First-principles data

Interstitial Ru in Ge4SeS3 (P-1) (an ordered alloy, with the pure elements as reservoirs) was studied in HSE06 (remark: a lower state may be missing; a hybrid suits this metal reservoir poorly; not checked against measurements), where its E_f(q = -2, E_F = E_VBM) equals 2.85 eV.